Task: estimate the RPBE result for the (10-10) surface of TlY3N2 (P63/mmc).
Answer: DFT-RPBE adsorption energy E_ads of H -0.56 eV

Q: What does RPBE give for the (011) surface of La6CoPd2 (P21/c)?
A: The DFT-RPBE adsorption energy E_ads of H is -0.65 eV.

Q: What does RPBE give for the Ag₃Ga(0001) surface (P6̄m2) (remark: relaxed again to a volume 10% larger than its try's)?
A: The DFT-RPBE adsorption energy E_ads of H is 0.32 eV, the ΔE_OH* (RPBE) is 0.35 eV and the RPBE-calculated ΔE_ads(H) − ΔE_ads(OH) is -0.03 eV.

Task: estimate the RPBE result for the V₄GaC₃(101̄0) surface (P6₃/mmc) (slab: large).
Answer: DFT-RPBE adsorption energy E_ads of H -0.25 eV